{"formula": "vitreous InGaZnO₄", "case": "reaction Zn-O + H2S → Zn-SH + H-O of one molecule with one Zn-O bond, at one 2.01 Å bond picked as typical, with the attacked Zn bonded to 4 O, and the leaving O to 2 Zn and 2 In at angles of 107°, 118° and 127° to the bond, before the molecule comes", "xc": "r2SCAN+rVV10", "remark": "a learned potential made the glass", "net Bader charge of the zinc atom under attack [e]": 1.27, "net atomic charge of the leaving O from Bader analysis [e]": -1.28}
{"formula": "vitreous ZnSnO₃", "case": "reaction Zn-O + H2O → Zn-OH + H-O of one molecule with one Zn-O bond, at one 2.06 Å bond picked as typical, with the attacked Zn bonded to 4 O, and the leaving O to 3 Zn and 1 Sn at angles of 86°, 109° and 118° to the bond, before the molecule comes", "xc": "r2SCAN+rVV10", "remark": "a learned potential made the glass", "net Bader charge of the zinc atom under attack [e]": 1.30, "net atomic charge of the leaving O from Bader analysis [e]": -1.29}